Relaxed structures from a DFT study of an Al vacancy near the interface of SiO2 on the polar faces of Al0.25Ga0.75N

They can include metastable forms and reference structures, such as a clean host or a free molecule. Learned potentials proposed many of the starting structures, and made any amorphous part.

A periodic cell (Al19Ga59H6N75O73Si33, charge +2, net moment 1 μB), relaxed in r2SCAN:
265
Lattice="11.4786 0 0 -0.4415 11.4701 0 0.8757 -0.6175 24.9292" pbc="T T T"
N 8.523 7.183 0.515
N 2.337 8.844 0.461
N 4.662 11.079 0.593
N 9.445 4.168 0.699
N 3.329 5.728 0.74
N 0.196 6.455 0.722
N 5.451 7.95 0.703
N 6.274 4.907 0.758
N 1.922 0.433 0.88
N 10.418 1.142 0.94
N 7.268 1.924 0.873
N 1.073 3.408 0.862
N 10.794 9.573 0.858
N 7.829 10.343 0.87
N 4.172 2.712 0.952
Ga 10.333 7.723 1.233
Ga 4.129 9.318 1.21
Ga 6.832 0.104 1.334
Ga 3.786 0.866 1.298
Ga 11.195 4.712 1.345
Ga 8.067 5.41 1.252
Ga 1.957 7.045 1.268
Ga 7.255 8.531 1.307
Al 1.095 10.081 1.272
Ga 9.061 2.404 1.404
Ga 2.826 3.986 1.431
Al 5.056 6.188 1.379
Al 9.534 10.869 1.444
Al 0.637 1.671 1.462
Ga 5.947 3.185 1.496
N 10.335 7.743 3.228
N 4.158 9.252 3.238
N 1.154 10.005 3.209
N 6.83 0.116 3.301
N 3.772 0.883 3.291
N 0.682 1.667 3.338
N 11.227 4.713 3.303
N 8.089 5.466 3.253
N 5.055 6.241 3.292
N 2.023 7.036 3.272
N 7.214 8.504 3.273
N 9.509 10.815 3.327
N 9.034 2.429 3.362
N 5.955 3.227 3.419
N 2.857 4.017 3.376
Ga 2.002 0.346 3.87
Ga 10.383 1.147 3.929
Ga 7.265 1.903 3.947
Ga 4.169 2.677 3.943
Ga 9.451 4.236 3.923
Al 6.374 4.997 3.907
Al 3.309 5.77 3.901
Ga 0.222 6.503 3.877
Ga 8.579 7.237 3.877
Al 5.475 8.011 3.853
Al 2.433 8.783 3.875
Ga 10.844 9.519 3.866
Ga 7.721 10.303 3.888
Ga 4.627 11.055 3.887
Ga 1.083 3.458 3.955
N 2 0.354 5.84
N 6.39 4.999 5.817
N 3.285 5.781 5.82
N 8.61 7.262 5.847
N 5.477 8.055 5.794
N 2.47 8.767 5.829
N 10.852 9.534 5.839
N 10.39 1.141 5.884
N 7.258 1.88 5.895
N 4.168 2.68 5.907
N 1.054 3.472 5.905
N 9.515 4.254 5.887
N 0.263 6.48 5.877
N 7.697 10.348 5.865
N 4.664 11.058 5.871
Al 6.834 0.13 6.432
Ga 9.047 2.439 6.426
Al 1.997 7.013 6.427
Ga 7.273 8.535 6.414
Al 4.205 9.317 6.389
Ga 9.508 10.806 6.433
Ga 3.755 0.869 6.466
Ga 0.695 1.647 6.471
Ga 5.959 3.214 6.47
Ga 2.836 3.991 6.464
Al 11.253 4.736 6.474
Ga 8.144 5.488 6.507
Ga 5.061 6.252 6.457
Ga 10.384 7.761 6.469
Ga 1.129 10.053 6.47
N 6.848 0.163 8.343
N 4.273 9.333 8.335
N 0.748 1.591 8.435
N 9.052 2.441 8.355
N 5.929 3.259 8.442
N 2.867 3.964 8.422
N 11.27 4.728 8.386
N 2.032 7.009 8.368
N 10.373 7.789 8.441
N 7.25 8.508 8.392
N 9.528 10.79 8.4
N 3.724 0.914 8.451
N 8.092 5.472 8.484
N 5.11 6.265 8.493
N 1.181 10.088 8.499
Ga 10.388 1.16 8.894
Al 4.177 2.712 8.924
Al 5.527 8.047 8.863
Ga 2.528 8.789 8.888
Ga 7.717 10.311 8.911
Ga 7.293 1.962 8.989
Ga 1.093 3.414 9.044
Ga 9.492 4.209 9.017
Ga 0.236 6.52 9.008
Ga 4.663 11.149 9.006
Al 2.029 0.369 9.121
Al 6.375 4.976 9.123
Ga 3.331 5.714 9.084
Ga 8.6 7.26 9.077
Ga 10.88 9.548 9.096
N 10.354 1.178 10.8
N 4.146 2.72 10.756
N 5.388 8.274 10.839
N 9.5 4.144 10.94
N 3.061 8.422 10.926
N 7.661 10.32 10.851
N 7.338 1.932 10.954
N 1.006 3.325 11.02
N 0.296 6.61 10.957
N 8.577 7.265 11.028
N 2.061 0.414 11.091
N 6.37 4.908 11.128
N 3.245 5.652 11.123
N 10.838 9.629 11.098
N 4.247 8.371 11.332
Ga 9.421 10.889 11.269
Ga 3.978 0.925 11.431
Ga 6.754 0.151 11.457
Al 9.092 2.39 11.548
Al 1.989 6.923 11.537
Al 0.559 1.565 11.552
Ga 5.883 3.016 11.564
Ga 11.252 4.732 11.554
Ga 2.774 3.767 11.676
Ga 8.222 5.432 11.671
Ga 7.375 8.599 11.687
Ga 10.383 7.805 11.794
Ga 4.926 5.732 12.044
Ga 0.779 10.474 12.182
O 5.072 1.959 12.997
O 11.626 0.503 13.053
O 6.85 -0.126 13.207
O 9.444 1.978 13.193
H 2.867 3.728 13.194
O 11.427 5.191 13.291
H 10.414 7.891 13.318
O 1.716 9.417 13.297
O 8.724 5.23 13.374
O 7.386 8.851 13.451
O 5.022 6.005 13.786
Si 10.235 0.845 14.01
Si 7.297 10.337 14.094
O 8.877 10.947 14.069
Si 10.101 5.21 14.216
O 3.224 7.698 14.493
Si 5.149 2.27 14.619
Si 2.635 9.209 14.645
O 6.337 3.398 14.704
O 3.883 10.252 14.659
Si 4.047 6.398 15.046
O 3.683 2.763 15.085
O 10.137 3.897 15.143
O 10.086 6.49 15.222
O 2.908 5.256 15.253
O 10.762 1.368 15.427
O 5.497 0.992 15.514
O 6.473 10.266 15.49
O 1.125 3.233 15.675
Si 4.969 10.862 15.732
Si 2.648 3.757 15.836
O 7.682 5.588 15.828
Si 11.05 2.887 15.985
Si 7.04 4.087 16.015
O 1.808 9.347 16.002
Si 8.877 6.636 16.279
O 4.897 6.643 16.425
O 8.536 8.226 16.445
O 10.82 9.599 16.628
O 8.053 3.016 16.664
O 5.81 4.292 17.052
O 4.437 10.515 17.21
Si 0.815 9.311 17.272
Si 9.354 9.359 17.29
O 2.948 3.757 17.393
O 10.527 2.962 17.523
O 8.475 10.71 17.475
Si 5.479 5.742 17.702
O 9.366 6.152 17.741
Si 8.96 2.91 18.017
O 0.895 7.861 18.01
O 1.246 10.484 18.321
O 6.831 6.223 18.497
Si 8.271 -0.03 18.801
O 8.687 1.522 18.766
Si 3.027 4.548 18.786
O 4.309 5.548 18.786
O 9.723 8.896 18.802
Si 4.681 10.971 18.758
O 6.688 -0.182 18.86
Si 8.344 5.721 18.926
O 4.321 0.886 19.042
O 8.498 4.105 19.021
O 1.714 5.47 18.979
Si 1.282 6.989 19.334
O 4.241 9.741 19.732
O 3.207 3.356 19.84
Si 1.5 -0.452 19.857
O 2.551 7.7 20.036
O 1.999 1.067 20.105
Si 3.467 1.787 20.103
Si 9.745 9.818 20.148
O 8.416 10.724 20.136
O 10.979 10.857 20.232
O 8.824 6.405 20.3
O 11.492 6.853 20.341
Si 3.143 9.046 20.709
O 1.92 10.097 20.867
Si 10.078 7.095 21.065
O 9.833 8.686 21.282
O 4.334 1.85 21.465
O 5.83 -0.255 22.056
O 3.631 8.651 22.216
Si 5.273 1.157 22.562
O 10.07 6.458 22.58
O 5.371 4.192 23.246
O 6.149 8.648 23.168
O 6.467 1.944 23.341
O 11.504 4.292 23.287
O 1.563 7.326 23.274
O 10.232 1.915 23.407
O 8.807 4.105 23.408
O 2.776 4.703 23.369
O 7.404 6.252 23.423
O 1.59 0.885 23.508
Ga 6.056 10.392 23.503
O 8.243 -0.553 23.589
O 4.691 6.621 23.559
O 8.728 8.33 23.629
Si 2.727 8.38 23.553
O 10.379 10.339 23.628
O 4.178 0.648 23.732
Ga 7.043 3.718 23.717
Ga 1.215 5.581 23.683
Si 8.957 6.743 23.711
O 2.047 9.866 23.713
Si 10.242 3.465 23.804
Si 6.163 7.249 23.848
Ga 11.323 0.589 23.875
Si 4.228 5.082 23.86
Si 2.761 -0.046 24.043
Si 8.903 9.863 24.019
H 8.114 1.283 24.776
H 1.978 2.782 24.765
H 11.613 9.047 24.765
H 5.138 2.137 24.865

A periodic cell (Al19Ga59H6N75O73Si33, charge +3), relaxed in r2SCAN:
265
Lattice="11.4786 0 0 -0.4415 11.4701 0 0.8757 -0.6175 24.9292" pbc="T T T"
N 8.471 7.164 0.497
N 2.287 8.825 0.471
N 4.603 11.048 0.601
N 9.387 4.147 0.698
N 3.275 5.709 0.743
N 0.141 6.436 0.714
N 5.399 7.92 0.707
N 6.216 4.887 0.766
N 1.857 0.409 0.887
N 10.355 1.125 0.938
N 7.206 1.901 0.874
N 1.011 3.388 0.857
N 10.736 9.548 0.854
N 7.769 10.307 0.863
N 4.108 2.693 0.953
Ga 8.01 5.392 1.239
Ga 10.273 7.7 1.216
Ga 4.076 9.288 1.215
Ga 6.776 0.078 1.322
Ga 3.724 0.845 1.285
Ga 11.135 4.691 1.337
Ga 1.899 7.024 1.261
Ga 7.198 8.5 1.302
Al 1.033 10.058 1.266
Ga 8.997 2.383 1.4
Ga 2.761 3.964 1.425
Al 4.998 6.165 1.386
Al 9.474 10.847 1.425
Al 0.572 1.653 1.456
Ga 5.883 3.159 1.493
N 10.264 7.713 3.217
N 1.082 9.979 3.213
N 6.759 0.087 3.291
N 3.703 0.862 3.285
N 0.608 1.649 3.334
N 11.154 4.684 3.301
N 8.018 5.436 3.252
N 4.984 6.213 3.314
N 1.949 7.006 3.278
N 7.14 8.472 3.286
N 4.091 9.215 3.271
N 9.438 10.79 3.312
N 8.958 2.399 3.364
N 5.879 3.196 3.418
N 2.782 3.988 3.373
Ga 10.763 9.491 3.846
Ga 1.931 0.331 3.851
Ga 10.312 1.119 3.916
Ga 7.185 1.871 3.939
Ga 4.093 2.654 3.948
Ga 9.378 4.205 3.917
Al 6.305 4.957 3.901
Al 3.228 5.733 3.893
Ga 0.143 6.471 3.866
Ga 8.514 7.203 3.863
Al 5.408 7.975 3.871
Al 2.351 8.751 3.868
Ga 7.651 10.281 3.868
Ga 4.555 11.039 3.876
Ga 1.011 3.435 3.955
N 1.918 0.345 5.822
N 6.311 4.945 5.821
N 3.189 5.734 5.821
N 8.543 7.219 5.84
N 2.365 8.729 5.848
N 10.751 9.496 5.827
N 7.618 10.321 5.847
N 10.313 1.107 5.875
N 7.163 1.837 5.888
N 4.08 2.662 5.92
N 0.972 3.449 5.913
N 9.425 4.215 5.891
N 0.172 6.436 5.876
N 5.402 8.003 5.894
N 4.576 11.036 5.859
Al 4.101 9.311 6.344
Al 6.747 0.09 6.439
Ga 8.951 2.389 6.402
Ga 4.955 6.142 6.435
Al 1.897 6.951 6.411
Ga 7.253 8.518 6.383
Ga 1.013 10.06 6.409
Ga 9.42 10.78 6.428
Ga 3.669 0.85 6.481
Ga 0.61 1.628 6.468
Ga 5.875 3.16 6.493
Ga 2.743 3.953 6.506
Al 11.16 4.695 6.478
Ga 8.057 5.454 6.499
Ga 10.311 7.721 6.47
N 6.751 0.088 8.333
N 8.937 2.369 8.324
N 4.148 9.269 8.306
N 3.632 0.888 8.442
N 0.654 1.581 8.439
N 11.152 4.682 8.397
N 1.923 6.963 8.38
Al 5.432 7.972 8.443
N 7.178 8.468 8.395
N 9.434 10.75 8.4
N 5.84 3.213 8.478
N 2.766 3.959 8.485
N 7.985 5.449 8.483
N 4.997 6.199 8.539
N 10.289 7.744 8.451
N 1.067 10.097 8.45
Ga 2.369 8.768 8.614
Ga 10.297 1.129 8.873
Ga 9.35 4.134 8.948
Ga 7.617 10.275 8.935
Ga 7.191 1.872 9.007
Al 4.077 2.672 8.96
Ga 0.141 6.465 9.042
Ga 4.557 11.084 9.047
Al 1.945 0.365 9.115
Ga 0.985 3.393 9.075
Ga 8.514 7.221 9.085
Ga 10.798 9.513 9.065
Al 6.287 4.93 9.154
Ga 3.204 5.717 9.2
N 10.278 1.142 10.782
N 4.043 2.705 10.804
N 9.281 4.003 10.859
N 7.665 10.248 10.883
N 4.581 11.103 10.934
N 7.26 1.838 10.96
N 0.163 6.456 10.969
N 1.934 0.424 11.078
N 0.86 3.332 11.104
N 8.553 7.199 11.065
N 10.833 9.576 11.061
N 6.313 4.877 11.201
Ga 9.429 10.844 11.201
N 3.122 5.705 11.258
Ga 3.804 0.91 11.504
Ga 10.955 4.652 11.49
N 4.326 8.735 11.525
Ga 6.736 0.056 11.57
Al 0.453 1.532 11.569
Al 8.979 2.274 11.553
Ga 5.826 2.942 11.564
N 5.31 8.233 11.642
Ga 2.684 3.701 11.73
Ga 8.213 5.378 11.654
Ga 10.392 7.751 11.774
Ga 7.604 8.618 11.84
Ga 4.843 5.692 12.115
Al 1.592 6.327 12.123
Ga 0.754 10.441 12.173
O 9.818 5.357 12.934
O 5.112 1.915 13.011
O 11.575 0.455 13.053
O 9.446 1.97 13.204
O 1.807 9.432 13.242
O 7.06 -0.089 13.311
H 2.754 3.623 13.255
H 10.464 8.024 13.28
O 0.815 5.749 13.538
O 7.569 8.868 13.585
O 5.092 5.985 13.841
Si 10.254 0.869 14.067
Si 10.831 5.498 14.232
Si 7.411 10.358 14.246
O 8.956 10.981 14.349
O 3.338 7.745 14.486
Si 5.337 2.281 14.597
O 6.565 3.387 14.576
Si 2.707 9.248 14.616
O 3.928 10.323 14.672
O 10.719 4.096 14.984
O 3.947 2.898 15.103
Si 4.14 6.459 15.094
O 10.367 6.682 15.202
O 10.881 1.496 15.397
O 3.018 5.32 15.38
O 5.649 1.021 15.53
O 7.955 5.627 15.501
O 6.485 10.215 15.568
O 1.429 3.121 15.771
Si 7.254 4.166 15.847
Si 5.016 10.898 15.769
Si 2.89 3.787 15.918
Si 11.319 2.957 15.964
O 1.865 9.348 15.965
Si 9.056 6.681 16.161
O 5.021 6.751 16.44
O 8.652 8.243 16.377
O 8.31 3.144 16.505
O 10.912 9.642 16.626
O 6.039 4.423 16.883
O 4.45 10.603 17.245
Si 0.906 9.341 17.262
Si 9.438 9.382 17.253
O 8.539 10.716 17.417
O 10.704 3.097 17.457
O 3.208 3.762 17.466
O 9.503 6.116 17.602
Si 5.649 5.806 17.652
Si 9.128 2.973 17.912
O 0.974 7.897 18.015
O 1.359 10.517 18.295
O 7.018 6.297 18.388
O 8.83 1.56 18.601
Si 8.366 0.021 18.729
Si 5.206 -0.419 18.786
O 6.778 -0.091 18.815
Si 3.217 4.606 18.831
O 4.543 5.551 18.789
Si 8.503 5.745 18.831
O 9.768 8.903 18.767
O 8.617 4.127 18.936
O 1.911 5.552 18.961
O 4.418 0.966 19.104
Si 1.401 7.044 19.342
Si 1.582 -0.392 19.818
O 4.357 9.814 19.769
O 3.311 3.44 19.921
O 2.031 1.149 20.029
O 2.647 7.799 20.033
Si 3.506 1.849 20.131
Si 9.817 9.839 20.106
O 8.513 10.787 20.073
O 8.979 6.422 20.201
O 11.065 10.861 20.179
O 11.618 6.871 20.361
Si 3.23 9.137 20.728
O 2.027 10.216 20.861
Si 10.175 7.117 21.045
O 9.907 8.707 21.245
O 4.28 1.855 21.545
O 5.808 -0.254 22.065
O 3.638 8.708 22.255
Si 5.234 1.137 22.602
O 10.066 6.461 22.554
O 5.337 4.189 23.243
O 1.565 7.294 23.246
O 6.133 8.625 23.174
O 11.459 4.275 23.291
O 6.417 1.929 23.394
O 10.178 1.903 23.399
O 8.763 4.105 23.408
O 2.735 4.669 23.373
O 7.37 6.239 23.41
O 1.544 0.869 23.509
Ga 6.007 10.364 23.508
O 8.191 -0.569 23.6
O 4.642 6.609 23.559
O 8.71 8.317 23.587
Si 2.698 8.371 23.551
O 10.331 10.33 23.638
Ga 7 3.708 23.724
Ga 1.179 5.56 23.672
Si 8.929 6.73 23.675
O 1.969 9.834 23.728
O 4.141 0.584 23.759
Si 10.194 3.451 23.8
Si 6.123 7.223 23.846
Ga 11.273 0.58 23.869
Si 4.184 5.065 23.858
Si 2.703 -0.077 24.047
Si 8.854 9.842 24.01
H 8.048 1.264 24.776
H 1.918 2.763 24.76
H 11.56 9.027 24.761
H 5.083 2.127 24.868

A periodic cell (Al19Ga59H6N75O73Si33, charge +3), relaxed in r2SCAN:
265
Lattice="11.4786 0 0 -0.4415 11.4701 0 0.8757 -0.6175 24.9292" pbc="T T T"
N 8.543 7.171 0.515
N 2.367 8.829 0.467
N 4.689 11.07 0.591
N 9.472 4.157 0.684
N 3.362 5.718 0.727
N 0.219 6.443 0.707
N 5.473 7.948 0.701
N 1.101 3.402 0.84
N 6.3 4.902 0.756
N 10.812 9.56 0.843
N 1.949 0.431 0.886
N 10.446 1.137 0.921
N 7.296 1.915 0.867
N 4.202 2.7 0.945
N 7.851 10.342 0.875
Ga 8.097 5.398 1.238
Ga 1.982 7.028 1.246
Ga 10.357 7.712 1.214
Ga 4.158 9.314 1.204
Al 1.113 10.074 1.24
Ga 6.855 0.099 1.325
Ga 3.815 0.856 1.283
Ga 11.221 4.701 1.324
Ga 7.28 8.527 1.295
Al 0.66 1.67 1.442
Ga 9.091 2.395 1.387
Ga 2.854 3.976 1.402
Al 5.085 6.184 1.369
Al 9.565 10.865 1.422
Ga 5.978 3.177 1.48
N 8.129 5.458 3.243
N 2.055 7.023 3.244
N 10.367 7.736 3.212
N 1.183 9.999 3.178
N 6.864 0.11 3.309
N 3.815 0.875 3.295
N 0.71 1.667 3.318
N 11.26 4.702 3.284
N 5.096 6.237 3.296
N 7.25 8.498 3.273
N 4.202 9.246 3.264
N 9.549 10.816 3.307
N 9.068 2.422 3.352
N 5.994 3.217 3.406
N 2.892 4.008 3.35
Ga 2.027 0.339 3.825
Ga 0.255 6.492 3.848
Al 2.452 8.772 3.835
Ga 10.878 9.514 3.84
Ga 10.419 1.143 3.914
Ga 7.304 1.9 3.934
Ga 4.207 2.682 3.914
Ga 1.12 3.454 3.928
Ga 9.49 4.228 3.906
Al 6.42 4.981 3.883
Al 3.337 5.76 3.87
Ga 8.618 7.228 3.858
Al 5.524 8.001 3.853
Ga 7.77 10.298 3.855
Ga 4.667 11.053 3.88
N 2.033 0.358 5.791
N 6.45 4.969 5.799
N 3.319 5.769 5.79
N 0.3 6.464 5.844
N 8.652 7.256 5.838
N 2.481 8.753 5.763
N 10.89 9.531 5.812
N 7.765 10.347 5.835
N 10.431 1.143 5.876
N 7.306 1.873 5.894
N 4.217 2.697 5.886
N 1.1 3.469 5.879
N 9.556 4.249 5.877
N 5.542 8.039 5.853
N 4.716 11.055 5.949
Al 4.185 9.273 6.317
Al 6.944 0.123 6.412
Ga 3.756 0.91 6.394
Ga 0.739 1.65 6.441
Ga 9.093 2.441 6.421
Al 11.299 4.724 6.448
Ga 5.098 6.187 6.385
Al 2.028 7.01 6.399
Ga 10.439 7.752 6.433
Ga 7.377 8.565 6.401
Ga 1.171 10.056 6.436
Ga 9.565 10.806 6.43
Ga 6.008 3.197 6.467
Ga 2.869 3.987 6.451
Ga 8.194 5.484 6.498
N 2.07 6.998 8.307
N 4.254 9.256 8.263
N 6.941 0.121 8.374
N 3.787 0.914 8.43
N 0.82 1.604 8.406
N 9.079 2.435 8.357
N 2.926 3.949 8.416
N 11.315 4.695 8.36
N 5.173 6.239 8.44
N 10.42 7.775 8.393
N 7.314 8.561 8.448
N 1.227 10.131 8.402
N 9.579 10.801 8.392
N 5.982 3.243 8.456
N 8.14 5.483 8.485
Al 5.576 8.018 8.464
Ga 4.695 11.077 8.47
Ga 10.458 1.171 8.859
Al 4.232 2.699 8.932
Ga 7.327 1.931 8.998
Ga 1.146 3.406 9.046
Ga 9.541 4.21 8.996
Ga 3.378 5.734 9.011
Ga 0.285 6.496 8.953
Ga 2.492 8.784 9.013
Ga 10.953 9.543 9.018
Al 2.088 0.376 9.079
Al 6.425 4.976 9.113
Ga 8.661 7.275 9.067
Ga 7.833 10.337 9.079
N 10.463 1.268 10.743
N 4.199 2.737 10.776
N 9.556 4.175 10.933
N 0.358 6.503 10.896
N 2.52 8.713 10.888
N 7.394 1.964 10.971
N 3.338 5.743 11.024
N 8.694 7.267 11.014
N 11.06 9.558 10.97
N 2.115 0.411 11.122
N 1.09 3.309 11.058
N 6.397 4.932 11.119
N 8.039 10.406 11.077
Al 2.071 7.047 11.298
N 4.747 9.753 11.35
Ga 9.896 10.95 11.405
Al 9.189 2.448 11.472
Ga 11.321 4.737 11.543
N 4.538 10.83 11.46
Al 0.616 1.521 11.596
Ga 5.928 3.03 11.554
Ga 2.817 3.928 11.633
Ga 8.254 5.454 11.638
Ga 10.596 7.769 11.714
Ga 1.378 9.967 11.719
Ga 3.712 1.228 11.783
Ga 7.926 8.695 11.93
Ga 7.617 0.409 12.015
Ga 4.951 5.774 12.05
O 11.301 0.42 12.982
O 5.001 1.86 13.045
O 9.015 1.585 13.06
H 3.065 3.868 13.144
H 10.404 7.957 13.23
O 11.364 5.221 13.277
O 6.783 -0.294 13.383
O 8.645 5.25 13.357
O 1.597 9.64 13.481
O 7.359 8.731 13.601
O 4.993 6.059 13.783
Si 10.05 0.712 14.05
Si 10.033 5.231 14.183
Si 7.215 10.186 14.335
O 8.754 10.831 14.379
O 3.182 7.747 14.511
Si 5.078 2.24 14.684
O 6.255 3.384 14.675
Si 2.568 9.256 14.701
O 3.826 10.301 14.712
O 10.036 3.852 15.015
Si 3.993 6.443 15.041
O 3.595 2.729 15.09
O 2.892 5.252 15.228
O 10.03 6.482 15.213
O 10.65 1.41 15.342
O 5.489 0.987 15.585
O 1.047 3.265 15.611
O 6.325 10.132 15.67
Si 2.577 3.773 15.828
O 7.621 5.602 15.805
Si 4.863 10.857 15.833
Si 10.971 2.913 15.918
Si 6.97 4.105 15.984
O 1.834 9.328 16.114
Si 8.82 6.647 16.271
O 4.844 6.669 16.423
O 8.513 8.246 16.434
O 7.981 3.028 16.625
O 10.813 9.604 16.651
O 5.731 4.305 17.006
Si 0.795 9.315 17.331
Si 9.342 9.37 17.295
O 4.281 10.559 17.291
O 2.837 3.763 17.391
O 10.454 2.999 17.451
O 8.457 10.719 17.464
Si 5.416 5.751 17.687
O 9.304 6.16 17.729
Si 8.895 2.921 17.977
O 0.849 7.862 18.06
O 1.196 10.49 18.389
O 6.773 6.215 18.483
O 8.637 1.531 18.722
O 6.653 -0.2 18.822
Si 8.235 -0.026 18.782
Si 2.964 4.543 18.793
O 4.249 5.538 18.766
O 9.688 8.911 18.813
Si 4.636 10.984 18.821
Si 8.287 5.722 18.916
O 8.438 4.105 18.991
O 1.663 5.469 19.022
O 4.311 0.906 19.138
Si 1.247 6.993 19.374
O 3.167 3.357 19.847
O 4.225 9.743 19.786
Si 1.463 -0.452 19.925
O 2.52 7.7 20.077
O 8.382 10.752 20.127
O 1.964 1.068 20.172
Si 3.425 1.801 20.168
Si 9.698 9.826 20.166
O 8.78 6.391 20.292
O 10.943 10.846 20.308
O 11.452 6.869 20.37
Si 3.118 9.045 20.743
O 1.9 10.098 20.924
Si 10.024 7.095 21.063
O 9.741 8.679 21.289
O 4.287 1.887 21.536
O 5.862 -0.221 22.025
O 3.642 8.662 22.24
Si 5.277 1.166 22.568
O 10.051 6.448 22.573
O 5.404 4.21 23.217
O 6.161 8.649 23.16
O 11.52 4.285 23.267
O 1.585 7.311 23.279
O 6.466 1.948 23.363
O 10.254 1.905 23.391
O 8.826 4.097 23.404
O 2.801 4.687 23.364
O 7.407 6.243 23.427
O 1.62 0.867 23.499
Ga 6.074 10.397 23.468
O 8.26 -0.558 23.589
O 4.698 6.627 23.558
Si 2.748 8.361 23.569
O 10.395 10.325 23.628
O 4.216 0.593 23.743
Ga 7.063 3.721 23.706
Ga 1.237 5.565 23.665
Si 8.96 6.731 23.716
O 8.726 8.319 23.658
Si 10.263 3.455 23.786
Si 4.253 5.079 23.844
Si 6.174 7.251 23.842
O 2.048 9.839 23.761
Ga 11.348 0.577 23.851
Si 2.783 -0.066 24.047
Si 8.918 9.856 24.02
H 2.006 2.777 24.743
H 8.143 1.271 24.769
H 11.627 9.032 24.75
H 5.186 2.121 24.858
